## rhombohedral KPO₂NH (R-3, #148), (10-11) slab, O (out of O₂N) termination above H, PNH, ON (out of O₂N) and O
DFT-r2SCAN results
offset of occupied surface levels above the VB edge: 0.67 eV
energy separation of unfilled surface states below the conduction-band bottom: 0.27 eV
isotropic surface stress f (tensile positive): -0.2 N/m